perovskite CaTiO3 with 4 Na for Ca and 4 Nb for Ti in 8 formula units, one quasi-random cell, stress-free / r²SCAN+rVV10 (remark: not checked against measurements; the perovskite cell's tilts and polarity may come from its cation order) / excess energy over a mechanical mixture of 0.5 perovskite CaTiO₃ and 0.5 perovskite NaNbO₃ 50.4 meV per formula unit